Computed values

CsMg$_2$P$_2$Rb (space group P4mm) by PET-OMat-S (machine-learned potential) -> alloy formation enthalpy from the P4/nmm parent compounds CsMgP and RbMgP 2.627 meV/atom
FePd2Cu (space group I4/mmm), (100) surface, 5.8 Å film by r2SCAN meta-GGA -> magnetization M 1.01 Bohr magnetons per atom
I$_6$Mg$_2$V (space group P-31m) by r2SCAN+D3(BJ) (remark: doubtful) -> average electron effective mass 1.63 m0
Ba3Hg10In (space group C2/m) by r2SCAN meta-GGA -> density of states within about 0.4 eV of the Fermi energy 0.485 states/eV per atom
O$_4$TiV (space group P-1), N atom occupying an O lattice site (site 3 of 4), sublattice concentration 1/24 by r2SCAN+rVV10 -> net μ$_{spin}$ per cell 5 Bohr magnetons, maximum local spin moment 0.764 Bohr magnetons
CaLa2HfO6 (space group P21/c), Ag substituting for Ca, 1 in 4 by DFT (PBEsol) (remark: doubtful: the moment doesn't fit the electron count, so bands are partly filled on this k-mesh) -> net μ$_{spin}$ per cell 0.778 Bohr magnetons, maximum local spin moment 0.330 Bohr magnetons
ordered AlAs$_{0.8}$Sb$_{0.2}$ (space group Cm), Si atom occupying an As lattice site (site 2 of 2), sublattice concentration 1/12 by TASK -> computed largest gap near E$_F$ 1.825 eV, computed ε(lowest unoccupied) − ε(highest occupied) 0.000 eV
CuSeTe (space group P2$_1$3) by PET-MAD-S 1.6 (machine-learned potential) -> mean atomic volume 21.8 Å3/atom